{"formula": "IrCu₄Al₅", "sg": "P4/mmm, #123", "xc": "r²SCAN", "density of states within about 0.2 eV of the Fermi level [states/eV per atom]": 0.274}
{"formula": "Cd₃Zn₅S₆Se₂", "sg": "P3m1, #156", "xc": "M08-HX", "theoretical smallest direct gap [eV]": 4.166}